GGA-PBEsol gives a neutral Cl vacancy (V<sub>Cl</sub>) in As1 Ca2 Cl1 (P3m1, trigonal) (36-atom simulation cell) an avg. 1NN radial relaxation around the defect (+ outward, − inward) of 0.020 angstrom and a maximum change in position of a host atom of 0.065 angstrom. GGA-PBEsol predicts that a neutral Zn vacancy in Mg3Zn2O5 (R-3m) (40-atom cell) has an avg. 1NN radial relaxation around the defect (+ outward, − inward) of 0.083 angstrom and a maximum change in position of a host atom of 0.100 angstrom. DFT-LDA predicts that neutral antisite In on the Ga sublattice (In<sub>Ga</sub>) (site 1 of 4) in Ga1 In1 N2 (P3m1, trigonal) (48-atom simulation cell) has an avg. 1NN radial relaxation around the defect (+ outward, − inward) of 0.156 angstrom and a maximum change in position of a host atom of 0.164 angstrom. GGA-PBEsol gives neutral antisite Rh on the Al sublattice (Rh<sub>Al</sub>) (next to 6 Cu and 2 Rh) in Al2 Cu1 Rh1 (Pmm2, orthorhombic) (24-atom simulation cell) an avg. 1NN radial relaxation around the defect (+ outward, − inward) of 0.105 angstrom and a maximum change in position of a host atom of 0.216 angstrom.